DFT results

Crystal & System & Theory & Remark & Isotropic HFCC of ²⁹Si [MHz] & Axial component b of the ²⁹Si hyperfine tensor (A∥ = a + 2b) [MHz] \\
\hline
elemental silicon-I & substitutional Se adjacent to substitutional Zn (Se$_{\mathrm{Si}}$–Zn$_{\mathrm{Si}}$), charge +1, spin 1/2, about Cs symmetry, nucleus: Si with 4 Si at 2.35 to 2.37 Å, 2.35 Å from the atom with the most spin, mean of 2 alike & r²SCAN on HSE06 geometries & probably depends on the cell's size; the isotropic part lacks core polarization & -8.00 & -4.40 \\
4H-carborundum & Sc dopant on a Si site adjacent to a vanadium dopant on a Si site, 4H polytype, charge -1, spin 1/2, on the quasi-cubic site of Si and the quasi-cubic site of Si, about C1 symmetry, nucleus: Si with 4 C at 1.83 to 1.90 Å, 3.15 Å from the atom with the most spin & r²SCAN on HSE06 geometries & the isotropic part lacks core polarization & -32.5 & -1.43 \\